{"compound": "V2TiReS8 (vanadium titanium rhenium sulfide)", "space_group": "Pm, No. 6", "method": "PET-OMat-S (machine-learned potential)", "remark": "doubtful: it includes the strain energy of another functional's geometry", "ΔE relative to the Pmm2 ordered structure (57% unlike pairs) [meV/atom]": -11.94}